compound; space group; method; density of states within about 0.2 eV of the Fermi level [states/eV per atom]
Ta2PAsS6; Cm; r²SCAN; 0.417